When the reaction Ru(EtCp)2 → C14H17Ru* + H* (by C-H scission, on the surface's metal atoms; Ru(EtCp)2 = bis(ethylcyclopentadienyl)ruthenium) at a full inhibitor layer of bis(dimethylamino)dimethylsilane (bound by SiMe2(NMe2)2 → SiC4H12N* + C2H6N*; 1.1 per nm²), less one molecule per cell, on clean (100) surface of TiN (1.78 nm² supercell, gas pressure 10 Pa) is calculated with transition-state theory on optB88-vdW//r2SCAN+rVV10 (remark: not checked against measurements; from a constrained structure, not a true saddle; with estimated vibrations), the activation energy for reaction out of the adsorbed state from the Arrhenius equation at 250 °C is 1.16 eV, the log10 of the forward rate constant from the adsorbed state (s⁻¹) at 250 °C is 2.3, the log10(k_−1/s⁻¹) for the reverse step at 250 °C is -0.7 and the log10 γ (γ = reaction probability per collision) at 250 °C is -5.4.
We ran transition-state theory on r2SCAN+rVV10 on the reaction O-H* + SiMe(NMe2)3 → O-SiMe(NMe2)2* + HNMe2 (SiMe(NMe2)3 = tris(dimethylamino)(methyl)silane) on amorphous SiO2 with 4.1×10¹⁴ OH/cm² (1.45 nm² supercell, gas pressure 10 Pa) (remark: this method missed its lab check on sticking probabilities; one patch of a glass that a learned potential made; the slab has a lower form) and found that its activation energy for reaction out of the adsorbed state from the Arrhenius equation at 250 °C is 0.89 eV, its log10 of the first-order pre-exponential factor for reaction of the adsorbed species in s⁻¹ at 250 °C is 12.1, its log10 of the forward rate constant from the adsorbed state (s⁻¹) at 250 °C is 3.6, its log10(k_−1/s⁻¹) for the reverse step at 250 °C is -1.1 and its log10 γ (γ = reaction probability per collision) at 250 °C is -5.5.
When the reaction Hf(NMe2)4 → C8H23HfN4* + H* (by C-H scission; Hf(NMe2)4 = tetrakis(dimethylamido)hafnium) at a full inhibitor layer of (dimethylamino)trimethylsilane (bound by SiMe3(NMe2) → SiC5H14N* + ½ H2; 1.8 per nm²), less one molecule per cell, on Pt(111) (clean surface) (1.67 nm² supercell, gas pressure 10 Pa) is calculated with transition-state theory on rev-vdW-DF2//r2SCAN+rVV10 (remark: not checked against measurements; with estimated vibrations), the activation energy for reaction out of the adsorbed state from the Arrhenius equation at 250 °C is 0.71 eV, the log10 of the forward rate constant from the adsorbed state (s⁻¹) at 250 °C is 6.2, the log10(k_−1/s⁻¹) for the reverse step at 250 °C is 5.1 and the log10 γ (γ = reaction probability per collision) at 250 °C is 0.0.
We ran transition-state theory on optB88-vdW//r2SCAN+rVV10 on the reaction Hf(NMe2)4 → C8H23HfN4* + H* (by C-H scission; Hf(NMe2)4 = tetrakis(dimethylamido)hafnium) at a full inhibitor layer of 1-octanethiol (bound by OctSH → C8H17S* + ½ H2; 6.1 per nm²), less one molecule per cell, on Cu(111) (clean surface) (1.48 nm² supercell, gas pressure 10 Pa) (remark: not checked against measurements; from a constrained structure, not a true saddle; with estimated vibrations) and found that its activation energy for reaction out of the adsorbed state from the Arrhenius equation at 250 °C is 4.84 eV, its log10 of the forward rate constant from the adsorbed state (s⁻¹) at 250 °C is -36.7 and its log10 γ (γ = reaction probability per collision) at 250 °C is -49.0.
We ran transition-state theory on optB88-vdW//r2SCAN+rVV10 on the reaction HfCp(NMe2)3 → C11H22HfN3* + H* (by C-H scission; HfCp(NMe2)3 = (cyclopentadienyl)tris(dimethylamido)hafnium) at a full inhibitor layer of butanal (bound by butanal → C4H7O* + ½ H2; 4.0 per nm²) on bare W(110) (1.48 nm² cell, gas at 10 Pa) (remark: not checked against measurements; with estimated vibrations) and found that its activation energy for reaction out of the adsorbed state from the Arrhenius equation at 250 °C is 1.86 eV, its log10 of the forward rate constant from the adsorbed state (s⁻¹) at 250 °C is -9.8 and its log10 γ (γ = reaction probability per collision) at 250 °C is -21.8.
We ran transition-state theory on r2SCAN+rVV10 on the reaction [C4H4N]* + Mo(CO)6 → [C4H4N]Mo(CO)5* + CO at a full inhibitor layer of pyrrole (bound by pyrrole → C4H4N* + ½ H2; 4.6 per nm²) on Mo(110) (clean surface) (1.54 nm² supercell, gas pressure 10 Pa) (remark: not checked against measurements; with estimated vibrations) and found that its activation energy for reaction out of the adsorbed state from the Arrhenius equation at 250 °C is 0.86 eV, its log10 of the first-order pre-exponential factor for reaction of the adsorbed species in s⁻¹ at 250 °C is 9.0, its log10 of the forward rate constant from the adsorbed state (s⁻¹) at 250 °C is 0.7, its log10(k_−1/s⁻¹) for the reverse step at 250 °C is 7.5 and its log10 γ (γ = reaction probability per collision) at 250 °C is -11.1.
We ran transition-state theory on optB88-vdW//r2SCAN+rVV10 on the reaction O-H* + MoCl5 → O-MoCl4* + HCl at a full inhibitor layer of butyltrihydroxysilane (bound by Si(nBu)(OH)3 + OH* → SiC4H11O3* + H2O; 3.6 per nm²), less one molecule per cell, on amorphous Al2O3 with 7.2×10¹⁴ OH/cm² (1.11 nm² supercell, gas pressure 10 Pa) (remark: not checked against measurements; an unconfirmed saddle; one patch of a glass that a learned potential made; the reference layer relaxed to a lower form; the slab has a lower form; with estimated vibrations) and found that its activation energy for reaction out of the adsorbed state from the Arrhenius equation at 400 °C is 0.29 eV, its log10 of the forward rate constant from the adsorbed state (s⁻¹) at 400 °C is 11.0 and its log10 γ (γ = reaction probability per collision) at 400 °C is 0.0.
We ran transition-state theory on rev-vdW-DF2//r2SCAN+rVV10 on the reaction O-H* + Hf(NMe2)4 → O-Hf(NMe2)3* + HNMe2 (Hf(NMe2)4 = tetrakis(dimethylamido)hafnium) at a full inhibitor layer of 1,2,4-triazole (bound by triazole + OH* → C2H2N3* + H2O; 4.2 per nm²), less one molecule per cell, on amorphous HfO2 with 6.7 OH per nm² (1.19 nm² cell, gas at 10 Pa) (remark: not checked against measurements; from a constrained structure, not a true saddle; one patch of a glass that a learned potential made; the top may be a constrained point on the way into the layer; with estimated vibrations) and found that its activation energy for reaction out of the adsorbed state from the Arrhenius equation at 250 °C is 0.62 eV, its log10 of the forward rate constant from the adsorbed state (s⁻¹) at 250 °C is 7.1, its log10(k_−1/s⁻¹) for the reverse step at 250 °C is 3.4 and its log10 γ (γ = reaction probability per collision) at 250 °C is -9.7.
We ran transition-state theory on r2SCAN+rVV10 on the reaction Si-H* + BuSH → Si-SBu* + H2 (BuSH = butanethiol) on H–Si(110) (every top-layer Si singly H-terminated) (1.25 nm² supercell, gas pressure 10 Pa) (remark: this method missed its lab check on sticking probabilities; with estimated vibrations) and found that its activation energy for reaction out of the adsorbed state from the Arrhenius equation at 250 °C is 1.69 eV, its log10 of the first-order pre-exponential factor for reaction of the adsorbed species in s⁻¹ at 250 °C is 11.8, its log10 of the forward rate constant from the adsorbed state (s⁻¹) at 250 °C is -4.4, its log10(k_−1/s⁻¹) for the reverse step at 250 °C is -6.8 and its log10 γ (γ = reaction probability per collision) at 250 °C is -18.3.
When the reaction [C4H9S]* + Ru(tmm)(CO)3 → [C4H9S]Ru(tmm)(CO)2* + CO (Ru(tmm)(CO)3 = tricarbonyl(trimethylenemethane)ruthenium) at a full inhibitor layer of butanethiol (bound by BuSH + OH* → C4H9S* + H2O; 3.0 per nm²), less one molecule per cell, on hydroxylated m-ZrO2(-111) surface (4.5 bridging OH/nm²) (1.33 nm² supercell, gas pressure 10 Pa) is calculated with transition-state theory on optB88-vdW//r2SCAN+rVV10 (remark: not checked against measurements; an unconfirmed saddle; with estimated vibrations), the activation energy for reaction out of the adsorbed state from the Arrhenius equation at 250 °C is 1.59 eV, the log10 of the forward rate constant from the adsorbed state (s⁻¹) at 250 °C is -2.3, the log10(k_−1/s⁻¹) for the reverse step at 250 °C is 5.9 and the log10 γ (γ = reaction probability per collision) at 250 °C is -9.7.
When the reaction Hhfac → C5HF6O2* + H* (by C-H scission; Hhfac = hexafluoroacetylacetone (enol)) on bare Ru(0001) (1.01 nm² cell, gas at 10 Pa) is calculated with transition-state theory on r2SCAN+rVV10 (remark: this method missed its lab check on sticking probabilities), the activation energy for reaction out of the adsorbed state from the Arrhenius equation at 250 °C is 0.66 eV, the log10 of the first-order pre-exponential factor for reaction of the adsorbed species in s⁻¹ at 250 °C is 13.9, the log10 of the forward rate constant from the adsorbed state (s⁻¹) at 250 °C is 7.5, the log10(k_−1/s⁻¹) for the reverse step at 250 °C is 6.6 and the log10 γ (γ = reaction probability per collision) at 250 °C is 0.0.
We ran transition-state theory on rev-vdW-DF2//r2SCAN+rVV10 on the reaction Si(nPr)(OMe)3 → C6H15O3Si* + H* (by C-H scission; Si(nPr)(OMe)3 = trimethoxy(propyl)silane) on clean C54-TiSi2(001) (1.57 nm² supercell, gas pressure 10 Pa) (remark: this method missed its lab check on sticking probabilities; a lower, reacted state exists; includes a rearrangement of the surface; the slab has a lower form; with estimated vibrations) and found that its activation energy for reaction out of the adsorbed state from the Arrhenius equation at 250 °C is 0.94 eV and its log10 of the forward rate constant from the adsorbed state (s⁻¹) at 250 °C is 2.8.
When the reaction aniline → NHPh* + H* (by N-H scission, opening one of the surface's Si-Ge bonds) on H/Si0.5Ge0.5(100)-(2×1) (two H per dimer, one on each atom) (1.22 nm² supercell, gas pressure 10 Pa) is calculated with transition-state theory on HSE06-D3(BJ)//r2SCAN+rVV10 (remark: r2SCAN+rVV10 missed its lab check on sticking probabilities; one random arrangement of the alloy), the activation energy for reaction out of the adsorbed state from the Arrhenius equation at 250 °C is 0.91 eV, the log10 of the forward rate constant from the adsorbed state (s⁻¹) at 250 °C is 2.5, the log10(k_−1/s⁻¹) for the reverse step at 250 °C is 2.7 and the log10(r_fwd / s⁻¹) per site at 250 °C, reverse reaction neglected is -5.5.
We ran transition-state theory on rev-vdW-DF2//r2SCAN+rVV10 on the reaction Mo(CO)6 → Mo(CO)5* + CO on AlN(0001) with three NH2 and one NH3 per four surface Al atoms (1.00 nm² supercell, gas pressure 10 Pa) (remark: this method missed its lab check on sticking probabilities; the polar slab has an unscreened field) and found that its activation energy for reaction out of the adsorbed state from the Arrhenius equation at 250 °C is 1.42 eV, its log10 of the forward rate constant from the adsorbed state (s⁻¹) at 250 °C is -0.5, its log10(k_−1/s⁻¹) for the reverse step at 250 °C is 4.3 and its log10 γ (γ = reaction probability per collision) at 250 °C is -14.8.
When the reaction [CHO2]* + MoO2Cl2 → Cl* + [CHO2]MoO2Cl at a full inhibitor layer of HCOOH (bound by HCOOH + NH2* → CHO2* + NH3; 4.3 per nm²) on non-crystalline Si3N4 with 4.3 surface NH2 and 4.3 surface NH per square nanometer (1.16 nm² supercell, gas pressure 10 Pa) is calculated with transition-state theory on optB88-vdW//r2SCAN+rVV10 (remark: not checked against measurements; from a constrained structure, not a true saddle; its edge-sharing tetrahedra may be unusually reactive; one patch of a glass that a learned potential made; the slab has a lower form; with estimated vibrations), the activation energy for reaction out of the adsorbed state from the Arrhenius equation at 400 °C is 0.55 eV, the log10 of the forward rate constant from the adsorbed state (s⁻¹) at 400 °C is 9.1 and the log10 γ (γ = reaction probability per collision) at 400 °C is -3.0.
We ran transition-state theory on HSE06-D3(BJ)//r2SCAN+rVV10 on the reaction C3H9OSi* + H2O → C3H10OSi + OH* at a full inhibitor layer of (dimethylamino)trimethylsilane (bound by SiMe3(NMe2) + H* → SiC3H9* + C2H7N; 2.7 per nm²) on a-MoO3 with 4.1 OH/nm² (Mo native oxide model) (1.46 nm² supercell, gas pressure 10 Pa) (remark: r2SCAN+rVV10 missed its lab check on layers' densities and losses; a higher saddle may lie on the way; one patch of a glass that a learned potential made) and found that its activation energy for reaction out of the adsorbed state from the Arrhenius equation at 250 °C is 0.22 eV, its log10 of the forward rate constant from the adsorbed state (s⁻¹) at 250 °C is 9.8, its log10(k_−1/s⁻¹) for the reverse step at 250 °C is 9.1 and its log10 γ (γ = reaction probability per collision) at 250 °C is -4.2.